Relaxed structures from a DFT study of these cases:
- a regular As-As bond with added O near the interface of Al2O3 on As-terminated GaAs(001)
- a regular As-As bond near the interface of Al2O3 on As-terminated GaAs(001)

They can include metastable forms and reference structures, such as a clean host or a free molecule. Learned potentials proposed many of the starting structures, and made any amorphous part.

A periodic cell (Al56As56Ga48H4O79, charge -1, net moment 1 μB), relaxed in r2SCAN:
243
Lattice="11.3358 0 0 0 11.3358 0 -0.0883 -0.3394 31.3893" pbc="T T T"
As 9.632 3.431 0.038
As 3.667 3.503 0.23
As 1.159 6.511 0.275
As 7.551 7.263 0.288
As 0.898 0.372 0.374
H 0.089 5.451 0.482
As 10.345 9.985 0.529
As 4.872 10.109 0.731
As 6.583 0.546 0.921
Ga 8.59 5.235 1.393
Ga 11.183 2.469 1.603
Ga 5.398 2.64 1.744
Ga 2.729 5.221 1.687
Ga 0.058 8.029 1.817
Ga 5.921 8.127 1.864
Ga 2.78 10.975 1.882
Ga 8.607 10.888 2.071
As 7.102 3.914 3.004
As 4.273 6.676 3.039
As 1.346 3.787 3.139
As 9.867 6.622 3.115
As 1.474 9.434 3.249
As 4.155 1.115 3.28
As 9.97 1.108 3.285
As 7.18 9.477 3.437
Ga 5.683 5.263 4.503
Ga 8.447 2.505 4.579
Ga 11.306 5.228 4.554
Ga 2.907 8.003 4.611
Ga 0.034 10.916 4.635
Ga 2.74 2.484 4.684
Ga 8.58 7.981 4.717
Ga 5.646 10.971 4.657
As 7.099 1.037 6.024
As 9.903 3.847 6.026
As 4.268 3.875 5.998
As 1.446 6.601 5.992
As 7.073 6.606 6.045
As 4.274 9.471 6.027
As 1.414 0.985 6.082
As 9.981 9.473 6.052
Ga 5.665 2.433 7.43
Ga 0.072 8.044 7.433
Ga 8.527 10.907 7.441
Ga 11.309 2.404 7.47
Ga 2.857 5.234 7.47
Ga 8.503 5.221 7.476
Ga 5.695 8.062 7.469
Ga 2.863 10.885 7.455
As 4.288 0.976 8.84
As 9.964 6.644 8.833
As 9.928 0.966 8.894
As 1.436 3.797 8.875
As 7.097 3.792 8.869
As 4.28 6.642 8.893
As 1.476 9.443 8.853
As 7.128 9.477 8.871
Ga 2.861 2.352 10.285
Ga 8.492 2.38 10.316
Ga 0.013 5.231 10.289
Ga 5.705 5.201 10.304
Ga 8.574 8.045 10.282
Ga 2.871 8.055 10.323
Ga 0.057 10.848 10.263
Ga 5.707 10.912 10.287
As 1.462 0.908 11.688
As 4.303 3.745 11.693
As 9.908 3.828 11.69
As 1.447 6.619 11.718
As 7.171 6.6 11.683
As 10.014 9.431 11.696
As 4.29 9.5 11.7
As 7.112 0.954 11.75
Ga -0.018 2.34 13.014
Ga 5.77 8.072 13.026
Ga 2.864 5.146 13.085
Ga 8.619 10.868 13.097
Ga 5.683 2.357 13.212
Ga 8.524 5.2 13.228
Ga 0.056 8.017 13.195
Ga 2.887 10.876 13.199
As 1.441 3.654 14.414
As 4.376 6.591 14.363
As 7.249 9.383 14.439
As 9.982 0.981 14.5
As 1.483 9.43 14.624
As 4.279 0.949 14.666
As 7.103 3.754 14.664
As 10.005 6.583 14.654
Ga 3.063 7.986 15.848
Ga -0.007 4.911 15.923
Ga 5.876 10.806 15.851
Ga 5.567 5.185 15.982
Ga 0.098 10.962 15.992
Ga 8.581 2.308 16.083
Ga 2.773 2.386 16.082
Ga 8.604 8.058 16.07
As 2.033 5.943 16.982
As 9.536 10.028 17.102
As 4.765 9.098 17.176
As 3.801 4.226 17.421
As 7.114 6.566 17.442
As 7.05 0.908 17.511
As 10.167 3.492 17.512
As 1.294 1.057 17.554
H 5.918 1.966 17.579
O 3.822 10.428 17.98
H 1.62 6.246 18.414
Al 8.728 5.169 18.565
Al 9.957 9.93 19.396
Al 6.269 7.618 19.51
Al 4.152 10.49 19.643
O 9.713 6.153 19.656
O 10.825 8.425 19.956
O 8.348 10.272 20.108
Al 7.185 0.253 20.245
O 5.254 0.513 20.155
O 8.167 4.385 20.162
O 2.15 7.644 20.214
O 5.022 8.995 20.214
O 2.651 2.122 20.317
O 5.006 6.459 20.262
O 2.467 10.485 20.269
Al 1.364 0.707 20.393
Al 1.104 9.207 20.402
O -0.056 10.763 20.426
O 5.414 3.437 20.498
O 8.159 1.715 20.603
Al 4.368 1.997 20.627
O 7.659 7.865 20.63
O 0.167 2.095 20.676
O 0.299 4.744 20.665
Al 3.867 7.742 20.668
O 2.782 4.815 20.794
Al 1.49 6.044 20.767
Al 9.496 7.493 20.841
Al 7.166 3.19 20.878
Al 9.834 4.835 20.936
Al 1.475 3.392 20.971
Al 4.542 4.949 21.114
Al 9.893 1.752 21.317
Al 7.782 9.317 21.759
O 9.613 3.36 22.117
O 9.634 6.153 22.142
O 9.499 8.973 22.117
O 7.127 10.993 22.108
O 0.966 9.159 22.181
O 1.666 0.728 22.302
O 4.324 1.79 22.399
O 3.674 7.858 22.408
Al 10.818 10.2 22.38
O 10.026 0.482 22.527
O 1.268 6.488 22.504
O 6.916 2.978 22.666
O 4.8 5.072 22.8
O 1.446 3.547 22.912
Al 3.289 0.452 22.994
Al 2.005 8.036 23.012
O 4.117 10.35 23.03
O 6.658 8.574 23.108
Al 4.917 8.883 23.189
Al 8.502 3.131 23.466
Al 1.292 1.905 23.596
Al 5.476 2.406 23.561
Al 7.51 0.231 23.735
Al 1.284 5.171 23.683
Al 9.491 6.01 23.863
O 11.13 10.4 24.19
O 8.559 1.61 24.273
O 5.994 0.886 24.42
O 8.47 4.59 24.4
O 2.693 1.195 24.503
Al 4.591 5.193 24.53
O 8.721 7.457 24.454
Al 9.998 0.488 24.559
O 11.244 1.885 24.634
O 11.055 5.449 24.615
O 2.691 5.71 24.611
O 8.621 10.469 24.589
O 2.039 8.623 24.676
O 4.914 3.418 24.84
Al 6.74 7.727 24.766
O 4.926 8.289 24.872
O 6.283 6.021 25.075
Al 9.098 8.944 25.344
Al 0.738 9.637 25.407
Al 3.517 8.975 25.749
Al 7.489 4.985 25.867
Al 5.558 0.315 26.049
O 4.152 10.597 26.027
Al 2.783 0.614 26.191
O 7.539 8.575 26.251
O 10.705 8.802 26.288
Al -0.056 2.051 26.423
Al 10.785 5.166 26.418
Al 2.684 6.048 26.391
O 10.245 0.586 26.516
O 4.119 5.075 26.455
O 1.733 10.542 26.453
Al 4.711 3.429 26.645
O 9 5.7 26.646
O 4.45 1.56 26.799
O 1.688 2.004 26.794
O 6.531 3.861 26.922
O 3.139 7.713 26.942
O 6.947 0.033 26.965
O 10.574 3.541 26.979
O 1.068 5.665 26.974
Al 7.676 8.439 27.973
Al 11.088 8.723 28.098
Al 10.301 0.359 28.279
O 3.727 3.187 28.391
Al 8.828 5.71 28.431
Al 1.732 2.427 28.542
O 7.39 6.772 28.474
O 9.375 8.623 28.605
Al 6.92 0.168 28.677
Al 4.426 1.444 28.729
O 11.194 1.818 28.695
Al 6.784 3.61 28.7
O 1.019 7.666 28.684
Al 2.94 7.746 28.739
O 0.141 10.373 28.687
O 10.519 5.549 28.806
O 8.443 4.068 28.879
Al 1.01 5.783 28.917
O 5.116 -0.193 29.016
O 2.638 0.925 29.011
O 6.22 1.967 28.973
O 2.888 5.931 29.032
O 8.781 0.039 29.128
Al 10.534 3.59 29.082
O 1.059 3.939 29.153
O 7.081 9.553 29.237
O 4.821 7.815 29.272
O 2.933 9.466 29.348
O 5.63 4.893 29.357
Al 1.733 10.779 29.507
Al 3.88 4.52 29.598
Al 6.085 6.592 29.722
Al 4.746 9.573 29.726
Al 8.786 9.742 29.953
H 6.873 0.383 30.852

A periodic cell (Al56As56Ga48H4O79), relaxed in r2SCAN:
243
Lattice="11.3358 0 0 0 11.3358 0 -0.0883 -0.3394 31.3893" pbc="T T T"
As 9.613 3.451 0.043
As 3.621 3.529 0.264
As 1.099 6.519 0.273
As 7.511 7.276 0.344
As 0.85 0.388 0.387
H 0.025 5.46 0.47
As 10.301 10.009 0.565
As 4.823 10.131 0.743
As 6.525 0.567 0.942
Ga 8.53 5.239 1.405
Ga 11.115 2.488 1.641
Ga 2.656 5.242 1.704
Ga 5.328 2.648 1.775
Ga 11.324 8.031 1.82
Ga 5.845 8.139 1.884
Ga 2.711 10.984 1.898
Ga 8.525 10.904 2.091
As 7.018 3.938 3.02
As 9.782 6.641 3.13
As 4.174 6.709 3.064
As 1.261 3.818 3.166
As 4.064 1.13 3.301
As 9.877 1.128 3.308
As 1.381 9.452 3.258
As 7.082 9.501 3.465
Ga 5.578 5.285 4.507
Ga 8.336 2.527 4.592
Ga 11.199 5.251 4.574
Ga 2.789 8.028 4.629
Ga 11.265 10.926 4.643
Ga 2.635 2.497 4.699
Ga 8.475 7.993 4.728
Ga 5.53 10.988 4.682
As 6.968 1.077 6.042
As 4.144 3.909 6.008
As 9.769 3.882 6.046
As 1.311 6.643 6.016
As 1.283 1.011 6.094
As 6.944 6.635 6.059
As 4.121 9.512 6.056
As 9.861 9.497 6.065
Ga 5.524 2.474 7.446
Ga 8.387 10.932 7.427
Ga 11.163 2.424 7.465
Ga 8.352 5.247 7.496
Ga 2.714 5.267 7.465
Ga 5.535 8.086 7.459
Ga 11.261 8.071 7.465
Ga 2.699 10.921 7.495
As 6.947 9.525 8.839
As 4.12 1.039 8.863
As 9.761 1.001 8.892
As 1.271 3.839 8.859
As 6.926 3.841 8.912
As 4.116 6.677 8.9
As 9.787 6.686 8.866
As 1.291 9.487 8.912
Ga 2.684 2.435 10.289
Ga 8.322 2.398 10.314
Ga 11.172 5.238 10.278
Ga 5.512 5.254 10.338
Ga 2.708 8.084 10.336
Ga 8.335 8.089 10.258
Ga 11.162 10.886 10.304
Ga 5.545 10.958 10.263
As 1.276 0.979 11.664
As 9.714 3.846 11.695
As 1.258 6.634 11.698
As 6.95 6.681 11.726
As 4.165 9.537 11.689
As 9.668 9.504 11.714
As 6.909 1 11.764
As 4.103 3.82 11.758
Ga 11.128 2.367 13.015
Ga 11.073 8.009 13.029
Ga 5.592 8.162 13.127
Ga 2.724 10.929 13.088
Ga 5.506 2.404 13.224
Ga 2.669 5.24 13.158
Ga 8.294 5.225 13.188
Ga 8.271 10.899 13.221
As 1.149 9.518 14.269
As 1.217 3.703 14.428
As 9.698 1.059 14.506
As 4.144 6.777 14.489
As 9.741 6.617 14.57
As 4.074 0.986 14.662
As 6.85 3.858 14.692
As 6.875 9.499 14.762
Ga 2.501 8.118 15.705
Ga 11.16 10.962 15.793
Ga 11.074 4.992 15.872
Ga 2.594 2.425 16.026
Ga 8.395 2.465 16.057
Ga 5.314 5.29 16.065
Ga 8.45 8.097 16.093
Ga 5.491 11.036 16.219
As 1.716 6.051 16.941
As 10.374 9.151 17.121
As 1.378 0.688 17.41
As 3.485 4.33 17.438
As 10.015 3.552 17.489
As 6.989 6.633 17.521
As 2.441 9.78 17.544
As 7.077 0.976 17.578
O 4.312 10.357 17.775
H 6.05 2.07 17.876
H 1.287 6.44 18.341
Al 8.712 5.25 18.609
Al 10.199 9.872 19.368
Al 4.469 10.395 19.533
O 9.786 6.178 19.663
Al 6.503 7.464 19.735
O 11.05 8.376 20.041
O 5.199 8.814 20.028
O 8.609 10.262 20.023
O 5.505 0.409 20.135
O 2.827 2.096 20.238
O 8.244 4.42 20.198
O 2.392 7.552 20.209
Al 1.403 9.19 20.233
Al 7.432 0.183 20.302
O 2.844 10.559 20.259
O 0.227 10.727 20.325
Al 1.593 0.682 20.405
O 5.555 3.331 20.432
O 5.25 6.329 20.484
O 8.352 1.69 20.566
Al 4.535 1.869 20.592
O 0.357 2.066 20.607
O 0.443 4.733 20.605
Al 4.072 7.631 20.713
Al 7.315 3.133 20.836
O 2.932 4.78 20.828
Al 1.64 6.017 20.775
O 7.86 7.855 20.784
Al 1.628 3.37 20.93
Al 9.968 4.833 20.916
Al 9.717 7.495 20.907
Al 4.681 4.778 21.159
Al 10.089 1.738 21.275
Al 7.987 9.255 21.944
O 9.788 3.341 22.071
O 1.256 9.186 22.068
O 7.349 10.941 22.107
O 9.821 6.124 22.163
O 9.725 8.961 22.167
O 1.844 0.717 22.276
Al 11.085 10.174 22.319
O 4.468 1.753 22.355
O 3.874 7.786 22.445
O 10.263 0.448 22.451
O 1.406 6.47 22.5
O 7.085 2.949 22.608
O 1.565 3.531 22.88
O 4.936 4.588 22.871
Al 3.463 0.43 23.001
Al 2.168 8.02 22.971
O 4.263 10.311 23.011
O 6.772 8.562 23.198
Al 5.031 8.859 23.297
Al 8.658 3.109 23.413
Al 5.524 2.645 23.46
Al 1.439 1.887 23.565
Al 7.603 0.266 23.75
Al 1.387 5.148 23.682
Al 9.608 5.983 23.884
O -0.017 10.376 24.145
O 8.74 1.581 24.2
O 6.107 0.983 24.367
O 8.571 4.553 24.371
Al 10.156 0.442 24.478
O 2.819 1.177 24.493
O 8.817 7.427 24.461
O 8.748 10.449 24.544
O 0.047 1.857 24.587
Al 4.668 5.099 24.602
O 11.172 5.427 24.635
O 2.832 5.65 24.593
O 2.141 8.539 24.647
Al 6.812 7.691 24.845
O 5.003 3.355 24.956
O 6.357 5.962 25.043
O 5.006 8.267 24.96
Al 9.187 8.926 25.339
Al 0.856 9.564 25.38
Al 7.573 4.917 25.845
Al 3.552 9.035 25.807
Al 5.676 0.399 25.993
O 4.316 10.627 25.955
Al 2.919 0.58 26.177
O 7.644 8.557 26.271
O 10.802 8.791 26.27
Al 0.05 2.027 26.366
Al 2.784 6.06 26.379
O 1.975 10.384 26.398
O 10.386 0.547 26.473
O 4.206 5.073 26.502
Al 10.883 5.148 26.458
O 9.059 5.659 26.618
Al 4.784 3.416 26.732
O 4.521 1.546 26.84
O 1.77 1.906 26.817
O 7.049 0.087 26.93
O 10.672 3.5 26.942
O 6.617 3.854 26.961
O 1.187 5.641 26.968
O 3.208 7.713 26.962
Al 7.768 8.425 27.997
Al 11.176 8.715 28.089
Al 10.387 0.355 28.243
O 3.8 3.173 28.428
Al 8.891 5.682 28.398
O 7.474 6.761 28.503
Al 6.992 0.159 28.645
Al 1.778 2.389 28.566
O 9.468 8.629 28.605
Al 4.49 1.416 28.748
O 11.254 1.805 28.723
Al 6.866 3.59 28.737
O 10.598 5.53 28.705
O 1.086 7.645 28.682
O 0.237 10.372 28.653
Al 3.001 7.733 28.756
O 8.536 4.043 28.872
Al 1.089 5.763 28.913
O 5.188 -0.223 28.996
O 6.284 1.949 28.997
O 8.863 0.058 29.092
O 2.704 0.911 29.075
Al 10.59 3.562 29.082
O 2.955 5.926 29.091
O 1.114 3.921 29.153
O 7.179 9.568 29.228
O 4.887 7.822 29.274
O 5.701 4.873 29.389
O 2.972 9.454 29.37
Al 3.943 4.508 29.641
Al 1.782 10.772 29.558
Al 6.137 6.587 29.735
Al 4.777 9.572 29.741
Al 8.872 9.78 29.928
H 6.824 0.4 30.878

A periodic cell (Al56As56Ga48H4O79), relaxed in r2SCAN:
243
Lattice="11.3358 0 0 0 11.3358 0 -0.0883 -0.3394 31.3893" pbc="T T T"
As 9.571 3.429 0.177
As 3.621 3.539 0.279
As 1.131 6.548 0.306
As 0.85 0.398 0.401
As 7.509 7.288 0.354
H 0.059 5.491 0.512
As 10.299 10.02 0.569
As 4.828 10.139 0.745
As 6.532 0.578 0.943
Ga 8.521 5.28 1.466
Ga 11.146 2.487 1.708
Ga 2.683 5.261 1.724
Ga 5.34 2.666 1.775
Ga 0.004 8.056 1.839
Ga 5.856 8.158 1.897
Ga 2.725 11.001 1.904
Ga 8.536 10.92 2.097
As 7.024 3.949 3.046
As 4.198 6.727 3.085
As 1.293 3.839 3.194
As 9.805 6.669 3.157
As 4.085 1.146 3.308
As 9.889 1.127 3.34
As 1.4 9.474 3.274
As 7.1 9.518 3.475
Ga 5.598 5.304 4.528
Ga 8.358 2.545 4.609
Ga 11.224 5.271 4.593
Ga 2.813 8.051 4.641
Ga 2.668 2.511 4.716
Ga 8.497 8.02 4.746
Ga 11.29 10.94 4.664
Ga 5.554 11.009 4.69
As 4.174 3.926 6.025
As 1.342 6.663 6.029
As 1.312 1.028 6.107
As 6.994 1.094 6.055
As 9.797 3.9 6.059
As 6.973 6.654 6.072
As 4.151 9.534 6.066
As 9.89 9.517 6.083
Ga 8.42 10.956 7.437
Ga 11.198 2.447 7.474
Ga 5.558 2.496 7.459
Ga 2.751 5.291 7.476
Ga 8.385 5.269 7.506
Ga 5.569 8.109 7.466
Ga 11.298 8.095 7.474
Ga 2.733 10.944 7.504
As 6.982 9.549 8.845
As 9.802 1.021 8.899
As 4.151 1.065 8.871
As 1.309 3.866 8.864
As 6.964 3.863 8.922
As 4.162 6.697 8.91
As 9.819 6.718 8.867
As 1.343 9.498 8.922
Ga 8.362 2.417 10.318
Ga 2.727 2.472 10.298
Ga 11.218 5.282 10.265
Ga 8.367 8.114 10.265
Ga 11.216 10.906 10.296
Ga 5.577 10.981 10.261
Ga 5.559 5.279 10.352
Ga 2.769 8.103 10.353
As 1.33 0.995 11.655
As 9.761 3.897 11.666
As 1.315 6.65 11.707
As 6.99 6.713 11.748
As 4.232 9.549 11.709
As 9.722 9.526 11.701
As 6.936 1.022 11.754
As 4.146 3.859 11.775
Ga 11.19 2.427 12.956
Ga 11.143 8.049 13.013
Ga 2.81 10.971 13.084
Ga 5.541 2.426 13.228
Ga 2.721 5.276 13.198
Ga 8.348 5.251 13.182
Ga 5.659 8.192 13.188
Ga 8.307 10.908 13.184
As 1.218 9.563 14.253
As 9.669 1.177 14.388
As 1.308 3.659 14.43
As 9.876 6.588 14.558
As 4.154 6.859 14.565
As 4.187 0.954 14.668
As 6.89 3.902 14.67
As 7.009 9.521 14.793
Ga 11.213 -0.156 15.598
Ga 2.418 8.108 15.824
Ga 11.154 4.913 15.869
Ga 2.681 2.33 16.036
Ga 8.411 2.508 16.046
Ga 5.355 5.31 16.047
Ga 8.551 7.997 16.052
Ga 5.567 10.994 16.299
As 1.784 5.92 16.979
As 10.321 9.505 17.086
As 1.242 0.708 17.428
As 3.58 4.253 17.435
As 10.05 3.536 17.478
As 7.032 6.626 17.512
As 7.123 1.06 17.561
O 4.546 10.276 17.645
As 1.494 9.525 17.655
H 6.065 2.135 17.813
H 1.315 6.248 18.384
Al 8.712 5.203 18.597
Al 4.427 10.36 19.343
Al 10.132 9.913 19.429
O 9.769 6.139 19.651
Al 6.444 7.467 19.706
O 10.917 8.379 19.988
O 5.146 8.79 19.984
O 8.507 10.238 19.982
O 5.458 0.374 20.089
O 2.785 10.502 20.108
O 2.8 2.048 20.227
O 8.238 4.368 20.174
O 2.341 7.508 20.179
Al 1.316 9.14 20.173
Al 7.355 0.17 20.304
Al 1.577 0.626 20.421
O 5.534 3.303 20.434
O 5.202 6.309 20.45
O 0.144 10.726 20.395
O 8.318 1.651 20.6
Al 4.513 1.83 20.572
O 0.339 2.02 20.646
O 0.419 4.688 20.6
Al 4.023 7.623 20.677
Al 7.293 3.106 20.839
O 2.911 4.728 20.802
Al 1.625 5.966 20.752
O 7.797 7.828 20.769
Al 1.609 3.326 20.921
Al 9.949 4.8 20.911
Al 9.64 7.467 20.878
Al 4.657 4.758 21.149
Al 10.058 1.706 21.3
Al 7.922 9.222 21.942
O 1.198 9.129 22.019
O 9.765 3.32 22.08
O 9.77 6.107 22.137
O 9.66 8.938 22.142
O 7.295 10.911 22.108
O 1.87 0.652 22.269
O 4.465 1.734 22.343
Al 11.037 10.133 22.3
O 3.837 7.758 22.415
O 10.205 0.404 22.465
O 1.398 6.43 22.47
O 7.064 2.961 22.617
O 1.564 3.493 22.868
O 4.9 4.58 22.871
Al 2.131 7.993 22.938
Al 3.488 0.409 23.015
O 4.237 10.268 23.022
O 6.736 8.518 23.199
Al 4.994 8.808 23.287
Al 8.636 3.099 23.428
Al 1.447 1.841 23.531
Al 5.499 2.649 23.455
Al 7.565 0.249 23.746
Al 1.383 5.117 23.653
Al 9.581 5.982 23.855
O 11.265 10.304 24.126
O 8.708 1.561 24.198
Al 10.119 0.396 24.44
O 6.069 0.967 24.363
O 8.568 4.55 24.384
O 2.819 1.165 24.492
O 0.044 1.764 24.519
O 8.797 7.412 24.467
O 8.703 10.426 24.545
Al 4.647 5.089 24.613
O 11.163 5.443 24.57
O 2.798 5.618 24.602
O 2.109 8.505 24.619
Al 6.782 7.672 24.857
O 4.997 3.349 24.963
O 4.967 8.225 24.954
O 6.349 5.942 25.061
Al 9.162 8.912 25.345
Al 0.824 9.524 25.362
Al 3.514 9.013 25.793
Al 7.581 4.912 25.868
Al 5.647 0.383 25.991
O 4.295 10.6 25.958
Al 2.896 0.553 26.174
Al 0.029 1.993 26.276
O 7.621 8.531 26.283
O 10.775 8.778 26.279
Al 10.873 5.1 26.35
Al 2.741 6.035 26.389
O 1.953 10.348 26.368
O 10.369 0.528 26.469
O 4.178 5.063 26.504
Al 4.774 3.408 26.74
O 10.665 3.467 26.738
O 9.086 5.643 26.656
O 4.49 1.528 26.835
O 1.719 1.851 26.826
O 7.02 0.075 26.927
O 6.612 3.854 26.978
O 1.123 5.633 26.979
O 3.162 7.697 26.957
Al 7.761 8.397 28.011
Al 11.156 8.73 28.093
Al 10.35 0.385 28.243
O 3.816 3.171 28.42
Al 8.902 5.63 28.434
O 7.484 6.73 28.525
Al 6.961 0.15 28.641
Al 1.674 2.356 28.566
O 9.454 8.634 28.617
Al 4.458 1.414 28.743
O 1.048 7.637 28.689
O 0.216 10.395 28.656
O 11.17 1.851 28.778
Al 6.845 3.575 28.754
Al 2.968 7.722 28.753
O 8.518 4.001 28.929
O 10.569 5.464 28.894
Al 1.05 5.746 28.914
O 5.156 -0.231 28.997
O 6.259 1.933 29
O 8.831 0.059 29.094
O 2.663 0.918 29.086
O 2.92 5.912 29.07
O 1.109 3.901 29.211
O 7.156 9.552 29.229
O 4.867 7.805 29.279
Al 10.572 3.574 29.363
O 5.684 4.868 29.405
O 2.949 9.443 29.375
Al 3.919 4.5 29.63
Al 1.762 10.767 29.569
Al 6.129 6.575 29.743
Al 4.761 9.558 29.738
Al 8.851 9.783 29.929
H 6.829 0.405 30.879

A periodic cell (Al56As56Ga48H4O79), relaxed in r2SCAN:
243
Lattice="11.3358 0 0 0 11.3358 0 -0.0883 -0.3394 31.3893" pbc="T T T"
As 9.628 3.451 0.041
As 3.647 3.507 0.258
As 1.123 6.509 0.271
As 7.553 7.292 0.304
As 0.879 0.388 0.382
H 0.055 5.453 0.502
As 10.334 10.003 0.546
As 4.864 10.134 0.737
As 6.572 0.568 0.925
Ga 8.581 5.257 1.394
Ga 11.165 2.494 1.615
Ga 2.706 5.242 1.689
Ga 5.384 2.655 1.755
Ga 0.04 8.045 1.812
Ga 5.905 8.152 1.868
Ga 2.763 10.995 1.883
Ga 8.584 10.91 2.077
As 7.081 3.944 3
As 4.247 6.706 3.035
As 1.321 3.817 3.147
As 9.846 6.649 3.117
As 1.45 9.457 3.244
As 4.131 1.137 3.283
As 9.945 1.133 3.288
As 7.152 9.504 3.444
Ga 5.654 5.294 4.491
Ga 8.417 2.536 4.57
Ga 11.277 5.259 4.552
Ga 2.879 8.034 4.602
Ga 0.008 10.94 4.625
Ga 2.714 2.51 4.68
Ga 8.553 8.007 4.713
Ga 5.612 10.999 4.655
As 7.061 1.075 6.014
As 4.234 3.912 5.989
As 9.863 3.884 6.02
As 1.41 6.642 5.984
As 7.035 6.64 6.038
As 4.228 9.511 6.025
As 9.947 9.508 6.045
As 1.378 1.016 6.073
Ga 11.269 2.437 7.444
Ga 5.627 2.474 7.415
Ga 2.817 5.276 7.448
Ga 0.035 8.082 7.421
Ga 5.651 8.103 7.444
Ga 8.485 10.946 7.417
Ga 8.46 5.257 7.464
Ga 2.814 10.922 7.455
As 4.242 1.025 8.829
As 1.385 3.844 8.844
As 9.92 6.686 8.819
As 7.078 9.523 8.844
As 9.877 1.012 8.87
As 7.048 3.835 8.864
As 4.231 6.694 8.871
As 1.412 9.489 8.861
Ga 2.806 2.415 10.248
Ga 8.516 8.091 10.241
Ga 8.453 2.425 10.293
Ga 5.651 5.262 10.272
Ga 11.297 5.262 10.261
Ga 2.818 8.097 10.304
Ga -0.028 10.894 10.252
Ga 5.667 10.962 10.257
As 1.383 0.987 11.638
As 7.072 1.004 11.729
As 4.236 3.824 11.662
As 9.849 3.881 11.684
As 7.132 6.645 11.655
As 1.386 6.651 11.693
As 9.896 9.49 11.691
As 4.246 9.553 11.667
Ga 11.248 2.391 13
Ga 5.739 8.126 12.971
Ga 5.662 2.46 13.127
Ga 2.791 5.193 13.083
Ga 11.275 8.032 13.111
Ga 8.511 10.914 13.142
Ga 2.816 10.963 13.097
Ga 8.464 5.253 13.223
As 4.382 6.632 14.32
As 1.354 3.71 14.424
As 1.368 9.496 14.443
As 9.912 1.037 14.507
As 4.222 1.076 14.521
As 7.113 9.416 14.505
As 7.035 3.81 14.666
As 9.925 6.65 14.654
Ga 3.008 8.123 15.582
Ga 5.628 10.857 15.776
Ga 11.253 4.986 15.926
Ga 0.053 10.974 15.909
Ga 2.802 2.478 15.999
Ga 5.512 5.245 16.003
Ga 8.473 2.326 16.083
Ga 8.558 8.144 16.099
O 4.177 9.594 16.249
As 2.003 6.091 16.919
As 9.548 10.079 17.134
As 1.637 0.769 17.431
As 3.711 4.331 17.416
As 6.92 0.821 17.513
As 10.059 3.549 17.507
As 7.026 6.683 17.494
As 3.013 10.076 17.615
H 5.796 1.882 17.654
H 1.597 6.436 18.336
Al 8.682 5.225 18.593
Al 10.037 9.869 19.413
Al 4.262 10.377 19.617
O 9.729 6.141 19.681
Al 6.394 7.446 19.713
O 10.9 8.365 19.979
O 5.081 8.81 20.036
O 8.424 10.181 20.14
O 5.327 0.384 20.178
O 8.171 4.383 20.172
O 2.23 7.547 20.248
Al 7.269 0.165 20.295
O 2.71 2.043 20.289
O 2.579 10.411 20.305
O 5.467 3.318 20.445
O 5.117 6.324 20.442
Al 1.19 9.131 20.401
O 0.053 10.698 20.41
Al 1.452 0.634 20.457
O 8.238 1.651 20.555
Al 4.425 1.879 20.613
O 0.242 2.021 20.642
O 0.352 4.687 20.633
Al 3.94 7.625 20.704
Al 7.23 3.115 20.837
O 2.84 4.739 20.823
Al 1.545 5.967 20.802
O 7.747 7.789 20.782
Al 9.879 4.796 20.927
Al 9.592 7.454 20.915
Al 1.524 3.324 20.962
Al 4.59 4.774 21.156
Al 9.965 1.702 21.297
Al 7.875 9.274 21.866
O 9.677 3.311 22.08
O 7.209 10.956 22.131
O 9.733 6.094 22.174
O 9.601 8.931 22.168
O 1.052 9.102 22.182
O 1.744 0.679 22.321
O 4.366 1.768 22.381
O 3.76 7.783 22.441
Al 10.918 10.16 22.402
O 10.123 0.44 22.506
O 1.324 6.42 22.524
O 6.999 2.938 22.614
O 1.476 3.497 22.909
O 4.855 4.626 22.867
Al 3.382 0.434 23.035
Al 2.068 7.967 23.025
O 4.167 10.308 22.96
O 6.682 8.557 23.168
Al 4.943 8.858 23.274
Al 8.562 3.101 23.437
Al 5.454 2.614 23.482
Al 1.341 1.858 23.607
Al 1.311 5.111 23.717
Al 7.516 0.257 23.76
Al 9.534 5.974 23.9
O 11.202 10.377 24.205
O 8.631 1.587 24.252
O 6.015 0.972 24.382
O 8.49 4.552 24.382
O 2.738 1.17 24.522
O 8.748 7.426 24.466
Al 10.044 0.451 24.554
O -0.046 1.85 24.635
Al 4.605 5.107 24.599
O 2.758 5.652 24.606
O 8.655 10.45 24.576
O 11.096 5.412 24.656
O 2.064 8.537 24.682
Al 6.742 7.701 24.822
O 4.927 8.275 24.941
O 4.939 3.363 24.955
O 6.288 5.973 25.046
Al 9.117 8.922 25.349
Al 0.779 9.565 25.414
Al 3.49 9.03 25.818
Al 7.503 4.934 25.856
Al 5.613 0.391 26.015
O 4.248 10.624 25.968
Al 2.855 0.581 26.206
O 7.567 8.556 26.268
O 10.73 8.777 26.297
Al -0.023 2.019 26.421
Al 2.729 6.059 26.395
O 1.903 10.391 26.422
O 10.299 0.543 26.515
O 4.151 5.075 26.503
Al 10.82 5.154 26.486
O 8.998 5.66 26.626
Al 4.728 3.419 26.733
O 4.466 1.548 26.849
O 1.71 1.916 26.826
O 6.992 0.084 26.944
O 10.607 3.504 26.981
O 6.558 3.858 26.966
O 1.131 5.641 26.977
O 3.164 7.711 26.975
Al 7.703 8.422 27.992
Al 11.114 8.702 28.115
Al 10.329 0.335 28.284
O 3.748 3.177 28.428
Al 8.838 5.689 28.407
O 7.411 6.756 28.486
Al 1.739 2.393 28.573
O 9.4 8.616 28.619
Al 6.944 0.162 28.66
O 11.207 1.795 28.718
Al 6.817 3.595 28.74
O 10.55 5.542 28.699
O 1.042 7.645 28.698
O 0.19 10.359 28.671
Al 4.447 1.424 28.76
Al 2.964 7.731 28.769
O 8.484 4.051 28.887
Al 1.045 5.764 28.922
O 5.144 -0.214 29.006
O 6.24 1.955 29.001
O 8.804 0.028 29.125
O 2.662 0.908 29.061
Al 10.543 3.562 29.073
O 2.913 5.92 29.083
O 1.066 3.919 29.156
O 7.102 9.55 29.233
O 4.846 7.806 29.29
O 5.659 4.876 29.397
O 2.953 9.452 29.375
Al 1.754 10.762 29.549
Al 3.904 4.509 29.64
Al 6.105 6.584 29.74
Al 4.771 9.564 29.736
Al 8.798 9.739 29.963
H 6.864 0.402 30.858
